First-principles data

r²SCAN predicts that amorphous InGaZnO4 of low density (4.75 g/cm³) (remark: a learned potential made the glass) has an average Bader charge of In of 1.93 e, an average Bader charge of Ga of 1.94 e, an average Bader charge of Zn of 1.31 e and an average Bader charge of O of -1.29 e.
r2SCAN+rVV10 predicts that non-polar orthorhombic Hf0.5Zr0.5O2 (space group Pbcn) co-doped with 12.5 cat.% In and 12.5 cat.% Nb (stress-free, Hf12Zr12In4Nb4O64 SQS supercell, one configuration) has an average Bader charge of In of 2.03 e, an average Bader charge of Hf of 2.73 e, an average Bader charge of Zr of 2.70 e, an average Bader charge of Nb of 2.90 e and an average Bader charge of O of -1.33 e.
r2SCAN+rVV10 gives tetragonal (P42/nmc) Hf0.5Zr0.5O2 with In on 12.5% of the cation sites and compensating vacancies on 3.12% of the O sites (stress-free, one quasi-random Hf14Zr14In4O62 cell) an average Bader charge of In of 2.00 e, an average Bader charge of Hf of 2.73 e, an average Bader charge of Zr of 2.69 e and an average Bader charge of O of -1.35 e.
r2SCAN+rVV10 predicts that P42/nmc-phase HfO2 whose cation sites are 6.25% In and whose O sites are 1.56% vacant, the vacancies compensating the dopant (epitaxial constraint: polar phase (001), biaxial strain 0%, orientation of lowest energy for this phase, 1 SQS, Hf30In2O63) (remark: the tetragonal cell is distorted, and is tetragonal only on average) has an average Bader charge of In of 1.99 e, an average Bader charge of Hf of 2.73 e and an average Bader charge of O of -1.36 e.
r2SCAN+rVV10 predicts that (In, Ta) co-doped monoclinic HfO2 (P21/c) with 6.25% In and 6.25% Ta on the cation sites (stress-free, Hf28In2Ta2O64 SQS supercell, one configuration) has an average Bader charge of In of 2.04 e, an average Bader charge of Hf of 2.72 e, an average Bader charge of Ta of 3.04 e and an average Bader charge of O of -1.35 e.
r²SCAN predicts that a-In-Sn-O with an In:Sn atomic ratio of 9:1 (remark: a learned potential made the glass; not checked against measurements) has an average Bader charge of In of 1.94 e, an average Bader charge of Sn of 2.53 e and an average Bader charge of O of -1.29 e.
r²SCAN gives 2:1:2 amorphous In-Ga-Zn oxide (In:Ga:Zn atomic ratio) (remark: a learned potential made the glass) an average Bader charge of In of 1.93 e, an average Bader charge of Ga of 1.93 e, an average Bader charge of Zn of 1.30 e and an average Bader charge of O of -1.29 e.
r2SCAN+rVV10 gives polar Pca2₁ HfO2 with cation-site fractions of 3.12% In and 3.12% Nb (stress-free, Hf30InNbO64 SQS supercell, one configuration) an average Bader charge of In of 2.04 e, an average Bader charge of Hf of 2.73 e, an average Bader charge of Nb of 2.88 e and an average Bader charge of O of -1.36 e.
r²SCAN gives 1:1:1 amorphous In-Ga-Sn oxide (In:Ga:Sn atomic ratio) (remark: a learned potential made the glass; not checked against measurements) an average Bader charge of In of 1.97 e, an average Bader charge of Ga of 1.96 e, an average Bader charge of Sn of 2.55 e and an average Bader charge of O of -1.30 e.
r2SCAN+rVV10 predicts that monoclinic (P21/c) ZrO2 with In on 6.25% of the cation sites and compensating vacancies on 1.56% of the O sites (clamped to the polar phase's (001) plane at -2% biaxial strain, in its own lowest orientation, one quasi-random Zr30In2O63 cell) has an average Bader charge of In of 2.00 e, an average Bader charge of Zr of 2.67 e and an average Bader charge of O of -1.34 e.
r2SCAN+rVV10 gives non-polar orthorhombic ZrO2 (space group Pbcn) co-doped with 12.5 cat.% In and 12.5 cat.% Ta (stress-free, Zr24In4Ta4O64 SQS supercell, one configuration) an average Bader charge of In of 2.03 e, an average Bader charge of Zr of 2.70 e, an average Bader charge of Ta of 3.04 e and an average Bader charge of O of -1.33 e.
r2SCAN+rVV10 predicts that Hf0.5Zr0.5O2 in the tetragonal P42/nmc phase with 6.25% indium and 6.25% tantalum substitution on the cation sublattice (stress-free, Hf14Zr14In2Ta2O64 SQS supercell, one configuration) has an average Bader charge of In of 2.03 e, an average Bader charge of Hf of 2.74 e, an average Bader charge of Zr of 2.70 e, an average Bader charge of Ta of 3.03 e and an average Bader charge of O of -1.35 e.
r2SCAN+rVV10 predicts that monoclinic P21/c HfO2 with 12.5% cation-site In doping and 3.12% of O sites vacant for charge compensation (stress-free, Hf28In4O62 SQS supercell, one configuration) has an average Bader charge of In of 2.00 e, an average Bader charge of Hf of 2.72 e and an average Bader charge of O of -1.36 e.
r²SCAN gives a-In-Mg-O with an In:Mg atomic ratio of 5:1 (remark: a learned potential made the glass; not checked against measurements) an average Bader charge of In of 1.92 e, an average Bader charge of Mg of 1.75 e and an average Bader charge of O of -1.33 e.
r²SCAN gives 1:2:1 amorphous In-Ga-Zn oxide (In:Ga:Zn atomic ratio) (remark: a learned potential made the glass) an average Bader charge of In of 1.95 e, an average Bader charge of Ga of 1.95 e, an average Bader charge of Zn of 1.32 e and an average Bader charge of O of -1.31 e.
r2SCAN+rVV10 predicts that (In, Ta) co-doped monoclinic ZrO2 (P21/c) with 6.25% In and 6.25% Ta on the cation sites (stress-free, Zr28In2Ta2O64 SQS supercell, one configuration) has an average Bader charge of In of 2.03 e, an average Bader charge of Zr of 2.68 e, an average Bader charge of Ta of 3.04 e and an average Bader charge of O of -1.33 e.
r²SCAN predicts that amorphous In-Zn oxide (In:Zn = 1:1) (remark: a learned potential made the glass) has an average Bader charge of In of 1.92 e, an average Bader charge of Zn of 1.29 e and an average Bader charge of O of -1.28 e.
r²SCAN predicts that amorphous In-Ge oxide (In:Ge = 5:1) (remark: a learned potential made the glass; not checked against measurements) has an average Bader charge of In of 1.95 e, an average Bader charge of Ge of 2.46 e and an average Bader charge of O of -1.29 e.
r2SCAN+rVV10 gives (In, Ta) co-doped monoclinic Hf0.5Zr0.5O2 (P21/c) with 12.5% In and 12.5% Ta on the cation sites (stress-free, Hf12Zr12In4Ta4O64 SQS supercell, one configuration) an average Bader charge of In of 2.03 e, an average Bader charge of Hf of 2.72 e, an average Bader charge of Zr of 2.68 e, an average Bader charge of Ta of 3.04 e and an average Bader charge of O of -1.33 e.
r2SCAN+rVV10 predicts that ZrO2 in the tetragonal P42/nmc phase with 3.12% indium and 3.12% tantalum substitution on the cation sublattice (stress-free, Zr30InTaO64 SQS supercell, one configuration) has an average Bader charge of In of 2.03 e, an average Bader charge of Zr of 2.70 e, an average Bader charge of Ta of 3.01 e and an average Bader charge of O of -1.34 e.
r2SCAN+rVV10 predicts that polar Pca2₁ Hf0.5Zr0.5O2 containing In on 18.8% of cation sites together with compensating O-site vacancies on 4.69% of O sites (stress-free, Hf13Zr13In6O61 SQS supercell, one configuration) (remark: the polar phase is strongly distorted; a more distorted form of the stress-free polar phase is lower) has an average Bader charge of In of 2.00 e, an average Bader charge of Hf of 2.72 e, an average Bader charge of Zr of 2.68 e and an average Bader charge of O of -1.35 e.
r2SCAN+rVV10 gives tetragonal (P42/nmc) ZrO2 with In on 12.5% of the cation sites and compensating vacancies on 3.12% of the O sites (stress-free, one quasi-random Zr28In4O62 cell) an average Bader charge of In of 2.00 e, an average Bader charge of Zr of 2.69 e and an average Bader charge of O of -1.34 e.
r²SCAN gives a random zinc-blende InP0.25As0.75 alloy an average Bader charge of In of 0.88 e, an average Bader charge of As of -0.85 e and an average Bader charge of P of -0.96 e.